formula & space group & case & method & remark & result \\
\hline
gaseous Hf(OMe)4(OH2) & - & name: aquatetramethoxohafnium & B2GP-PLYP-D3(BJ)//ωB97X-D3(BJ) & not checked against measurements; more diffuse functions might bind the anion more; the ion is at best metastable & adiabatic electron affinity (AEA) -0.11 eV; anion VDE 0.09 eV \\
interstitial H at the coincidence interface of B20 CoSi(001) with TiN(001) & - & interfacial solute density of one atom per 0.77 nm², 4:9 surface cells in coincidence at 0°, TiN side strained by -2.4% and -2.4% & RPBE & the same calculation in r2SCAN missed its lab check; an idealized interface, with no sites tried inside the TiN; the interface was relaxed in a higher electronic state; the host has moments that may be an artifact & ΔW$_{sep}$ per solute atom (Rice-Wang), solute on the CoSi fracture surface, negative for embrittlement -0.41 eV \\
[1$\bar{1}$0] symmetric tilt boundary Σ11(332) in FCC Ir & - & - & PBEsol + SOC + Landauer transport & the same calculation in r2SCAN missed its lab check & resistance–area product (RA) 0.524 fΩ m²; electron reflection coefficient R (mean) 49.2 %; Landauer conductance per unit area 0.9376 ×10¹⁵ S/m² \\
TaN/o-Hf$_{0.5}$Zr$_{0.5}$O$_2$/TaN stack in short circuit ((001)-oriented Pca2_1 film, Ta-terminated (111) electrodes) & - & abrupt monodomain MFM stack, ordered alloy of 4 cation layers, rs-TaN strained to the ferroelectric's lattice, P with respect to cubic fluorite & r²SCAN+rVV10 & not checked against measurements; rough, as the film has no bulk-like middle; an electrode reconstructed & out-of-plane polarization change ΔP$_z$ from cubic fluorite to the film-center structure at zero field 68.9 μC/cm2; mid-film ε$_⊥$ (vs. bulk clamped to the film's in-plane lattice) -1.4 % \\
SiH$_2$F* dissociation into SiH$_2$* and F* on the Si-terminated C49-TiSi$_2$(021) surface (a < c < b) & - & - & optB88-vdW//rev-vdW-DF2 & not checked against measurements & reaction energy with each species adsorbed separately 0.15 eV \\
free-standing HfO$_2$ slab (parent phase: polar orthorhombic Pca21, orientation: (001), cation layers: 6) & - & polar axis ∥ c, per 1×2 cell (52 Å²): 2 adsorbed OH⁻ (+P face), 2 adsorbed H⁺ (−P face), 1 Ti_Hf (outermost cation layer, +P face) & r²SCAN on r²SCAN+rVV10 geometries & not checked against measurements & dissolution energy of rutile TiO$_2$ with displaced host cations forming monoclinic HfO$_2$ -0.740 eV per Ti \\
H$_2$ adsorbate on the Al/Co-terminated CoAl(110) facet & - & - & detailed balance with unit sticking on optB88-vdW//rev-vdW-DF2 & the same calculation in rev-vdW-DF2 missed its lab check on binding energies; some starts fell apart, so it may be short-lived & log10 k$_{des}$(200 °C) in s⁻¹ 11.5; log10 k$_{des}$(300 °C) in s⁻¹ 11.4; log10 k$_{des}$(400 °C) in s⁻¹ 11.3 \\
Cl⁺ fragment ion production via e⁻ + HfCl(OH)$_3$ → Hf(OH)$_3$ + Cl⁺ + 2e⁻ in the gas phase & - & - & r²SCAN-D4//ωB97X-D3(BJ) & not checked against measurements & thermochemical threshold E$_{th}$(0 K) 18.39 eV \\
single V atom on freestanding 1T-HfS$_2$ monolayer with one S vacancy in the top S layer & - & adsorption from the upper side, 47 sheet atoms per supercell & r²SCAN+rVV10 & the spin state depends on the k-mesh & HOMO energy relative to the vacuum level on the atom's side -4.76 eV; lowest unoccupied level relative to vacuum on the atom side -4.61 eV \\
NbCl$_5$/hydroxylated m-ZrO$_2$($\bar{1}$11), bridging OH density 4.5 nm⁻² & - & associative (non-dissociative) adsorption at 0.75 nm⁻² & RPBE-D3//r²SCAN+rVV10 & not checked against measurements; a bond of the surface opens & binding energy to the surface (negative if bound) -2.48 eV \\
polar orthorhombic (Pca21) HfO2 with Y on 6.25% of the cation sites, Si on 3.12% of the cation sites and compensating vacancies on 1.56% of the O sites & - & stress-free, one quasi-random Hf29Y2SiO63 cell, uniform polarization reversal with the polar and spacer layers swapping roles & GGA-PBEsol & the same calculation in r2SCAN+rVV10 missed its lab check; includes an atom's hop to another site; another path to the same state is lower; real films switch at far lower fields & E$_c$,int from the path's maximum slope, forward direction 16.3 MV/cm; intrinsic E$_c$ from the steepest slope of the path (backward) 12.0 MV/cm \\
Sc + Re system (two neutral atoms in free space) & - & b = 0 trajectory on the lowest electronic state found, as a function of relative translational energy & scalar-relativistic CCSD(T) & not checked against measurements & closest-approach distance at 300 eV 0.840 Å; closest-approach distance at 1000 eV 0.620 Å; closest-approach distance at 3000 eV 0.4424 Å \\
In-Ga-Zn oxide (amorphous, 4:1:1 metal atomic ratio) & - & O atom (bonded to 4 In; 2.64 Å from the defect) at interstitial H (charge -1; as H on metal; nearest metals Zn at 1.7 Å, In at 2.3 Å, In at 2.4 Å, In at 2.5 Å and In at 3.0 Å) & r²SCAN & such values missed their lab check; a learned potential made the glass; usually not the lowest form at this charge; includes a lasting rearrangement of the glass & ¹⁷O QCC (C_Q) -1.78 MHz; quadrupolar asymmetry parameter η$_Q$ 0.72 \\
P42/nmc tetragonal ZrO$_2$:(Ga,F), Ga on 6.25% of cation sites, F on 3.12% of anion sites & - & unstressed, disorder represented by a single Zr$_{30}$Ga$_2$O$_{62}$F$_2$ quasirandom cell & r²SCAN+rVV10 & not checked against measurements & direction-averaged optical permittivity 4.95 \\
a-InGaZnO$_4$ at a low density of 4.75 g/cm³ & - & O atom (neighbours Ga at 1.85 Å (which has 4 O), Zn at 1.94 Å (4 O), In at 2.17 Å (5 O), In at 2.31 Å (5 O)), pristine, quenched model 4, 1 eV broadening, energies calibrated against the measured ZnO peak & r²SCAN with a full core hole & such values missed their lab check; a learned potential made the glass & O K-edge absorption onset at a cross section of 0.25 Mb 532.58 eV; O K-edge XAS intensity-weighted average energy (IWAE, 528–548 eV) 538.57 eV; oxygen K-edge absorption peak energy (1st of 2 peaks) 534.3 eV; position of the 2nd of 2 oxygen K-edge absorption peaks 537.3 eV \\
Si(100) 2×1 with both atoms of every dimer bearing one H & - & etch step (*Ge)2(*GeH)SiH + HCl(g) → (*Ge)2SiHCl + *GeH2 (HCl breaking the Si-Ge dimer bond; Ge in place of three of the site's Si neighbours), surface unit cell of 1.18 nm² & RPBE//r²SCAN+rVV10 & r2SCAN+rVV10 missed its lab check on barriers & activation barrier relative to the adsorbed state 1.47 eV; transition state energy with respect to the separated reactants 1.56 eV; reverse activation barrier, E$_a$,rev 1.88 eV; E$_a$,overall (largest rise from any state to a later one) 1.56 eV \\
Si$_3$H$_8$* on Si-terminated IrSi(011) (setting with b < a < c) & - & - & optB88-vdW//rev-vdW-DF2 & the same calculation in rev-vdW-DF2 missed its lab check on binding energies; some starts fell apart, so it may be short-lived & ΔG$_{ads}$ (harmonic approximation, 200 °C, 10 Pa) 0.61 eV; ΔG$_{ads}$ (harmonic approximation, 300 °C, 10 Pa) 0.86 eV; ΔG$_{ads}$ (harmonic approximation, 400 °C, 10 Pa) 1.11 eV \\
Ge(C$_2$H$_3$O$_2$)(OH)$_5$²⁻ ion in water solution & - & octahedral, singlet, ligand bound by 1 carboxyl O; ligand, in any protonation state: acetate & ωB97M-V/SMD//B3LYP-D4 with 12 explicit outer waters & - & net intrinsic atomic orbital charge of the outer-sphere water molecules -0.77 e \\
gas-phase reaction Mg(acnac)2 → Mg(acnac) + acnac & - & acnac: 4-methylamino-3-penten-2-onato & ωB97M-V//PBE0-D3(BJ) & not checked against measurements & bond dissociation energy at 298 K (as an enthalpy) 500.3 kJ/mol; reaction Gibbs energy, Δ$_r$G, at T = 298 K and p = 1 bar 437 kJ/mol; reaction Gibbs energy, Δ$_r$G, at T = 500 K and p = 1 bar 393 kJ/mol; reaction Gibbs energy, Δ$_r$G, at T = 700 K and p = 1 bar 349 kJ/mol \\
*WO$_2$Br → *WO$_2$ + *Br over W(110) & - & - & r²SCAN+rVV10//rev-vdW-DF2 & this method puts whole depositions too far uphill & reaction energy with each species adsorbed separately -0.69 eV \\
α-cristobalite SiO2(101) with 4.9 single silanols per nm² & - & N atom (in C4H12NOSi; bonded to 2 C and Si; accepting an H bond from O) of the adsorbed product of the step O-SiMe2(NMe2)* + N2O → O-SiMe(NMe2)(OMe)* + N2 (earlier: SiMe2(NMe2)2 binds at O-H and loses NMe2 as HNMe2), coverage 0.61 per nm² & r²SCAN on r²SCAN+rVV10 geometries & the product may have lower forms & initial-state Bader charge of N (no core hole) -1.54 e; net Bader charge of the core-ionized nitrogen atom, core-hole charge included -1.32 e; Bader electron gain ΔN of the adsorbate in response to core ionization (overestimates the transferred charge) 0.12 \\
the gas-phase dissociative ionization e⁻ + PCl2(OSiMe3) → PCl(OSiMe3)⁺ + Cl + 2 e⁻ & - & - & PBE0-D3(BJ)//ωB97X-D3(BJ) & not checked against measurements & thermochemical threshold E$_{th}$(0 K) 10.66 eV \\
amorphous SiBCN (hydrogen content 8 at.%, cell composition Si$_{28}$B$_{24}$N$_{54}$C$_8$H$_{10}$) & - & one HF molecule, lowest-energy site in one cell, centered 2.58 Å from the nearest atom of the pristine glass, shortest contact H–N 1.60 Å & rev-vdW-DF2 on r²SCAN+rVV10 geometries & not checked against measurements; the glass is a bond-switching model; for the intact gas, which may also react with the glass & solution energy (relative to the free gas, negative if bound) -0.81 eV \\
Si(110)–SiO$_2$ interface & - & Si atom (bonded to 1 O at 1.68 Å and 3 Si at 2.30 to 2.33 Å; 3.9 Å from the defect's centre; 1.1 Å into the Si from the interface) at a Si vacancy (charge -1; spin moment 1 μB; 1.0 Å into the Si from the interface) in a stack & PBEsol ΔSCF on HSE06 geometries & atoms' shifts narrowly missed their lab check; one small model of the interface; the mean of any spin-split line; the frozen core made Si's shifts 12% too large in test molecules & Si 2p BE shift (zero at the mean line inside defect-free Si) 0.16 eV \\
gas-phase reaction Hf(MeCp)2Me(OMe) + NH3 → Hf(MeCp)Me(NH2)(OMe) + MeCpH & - & - & ωB97M-V//PBE0-D3(BJ) & not checked against measurements; the barrier from the reactants' complex may be much higher & Δ‡H (one step, 298 K, from separated reactants) 136.3 kJ/mol; activation Gibbs energy ΔG‡ at 298 K and 1 bar for a single step, with separated reactants as the zero of energy 179 kJ/mol; activation Gibbs energy ΔG‡ at 500 K and 1 bar for a single step, with separated reactants as the zero of energy 211 kJ/mol; activation Gibbs energy ΔG‡ at 700 K and 1 bar for a single step, with separated reactants as the zero of energy 242 kJ/mol \\
ordered Ge$_{0.25}$Si$_{0.75}$ & P$\bar{4}$m2, no. 115 & niobium dopant on a germanium site ($\mathrm{Nb_{Ge}}$), ordered alloy & HSE & this method missed its lab check & highest thermodynamically stable charge state 1 e; lower end of the stable charge-state range -1 e \\
a-In-Zn-O (cation ratio In:Zn = 1:3) & - & O atom (bonded to 3 In and 2 Zn; 3.48 Å from the defect) at interstitial H (charge +1; as a hydroxyl; nearest metals Zn at 2.4 Å, Zn at 2.5 Å, Zn at 2.5 Å, Zn at 2.5 Å and In at 2.6 Å) & LAK on r²SCAN geometries & such values missed their lab check; a learned potential made the glass; the sign means little, as η is near 1 & ¹⁷O QCC (C_Q) -1.34 MHz \\
V_O+2H complex in a-InGaO (In:Ga = 1:1) & - & mean across sites & r²SCAN & a learned potential made the glass; not checked against measurements & lowest single-step barrier from two metal-bound H atoms to one metal-bound H and a hydroxyl in charge state 0 1.33 eV; lowest elementary-step migration energy of metal-bound H to another metal, charge 0 1.20 eV \\
an adatom of B on free-standing monolayer h-BN & - & - & HSE & such sites, shapes and spins missed their lab check & total magnetic moment (spin only) in charge state +1 0.0 Bohr magnetons; total magnetic moment (spin only) in charge state 0 1 Bohr magnetons; total magnetic moment (spin only) in charge state -1 0.0 Bohr magnetons \\
gas-phase reaction MoEt5 → MoEt4 + Et & - & - & PBE0-D3(BJ) & - & R(Mo-C_LG) in the reactant, LG = leaving group 2.154 Å; Σ(Wiberg-Mayer bond orders) to the leaving ligand 0.86; reciprocal of the compliance constant of the bond that breaks 181 N/m; total Bader charge of the departing ligand in the reactant complex -0.28 e; electronic dissociation energy to unrelaxed fragments 228 kJ/mol \\
cleavage of the CO$_2$–H bond in gas-phase O$_2$CH & - & parent molecule: the neutral radical of the formato ligand & CCSD(T)//ωB97X-D3(BJ) & not checked against measurements & dissociation energy at 0 K -0.63 eV \\
N_i (intralayer) in free-standing monolayer 2H-MoSe$_2$ & - & - & r²SCAN+rVV10 + SOC & the same atoms are lower as another defect; such values missed their lab check & (1+/0) defect level above the top of the valence band 0.05 eV; (1+/0) defect level below the bottom of the conduction band 1.41 eV; vacuum-referenced (+1/0) charge transition level -5.43 eV; (0/1-) defect level above the top of the valence band 1.70 eV; (0/1-) defect level below the bottom of the conduction band -0.24 eV; vacuum-referenced (0/-1) charge transition level -3.78 eV \\